DFT results

crystal  symmetry  functional  E$_{form}$ [eV per atom]
Cu$_2$Ag$_7$  I4/mmm  r2SCAN  0.0